Simulation summary

We ran DFT (PBEsol) on Cd2Zn4SSe5 (Cm, no. 8) and found that its hole eff. mass (directional harmonic avg.) is 0.229 m0.

We ran r²SCAN+D3(BJ) on MgHgS2 (R-3m, no. 166) and found that its hole eff. mass (directional harmonic avg.) is 1.012 m0.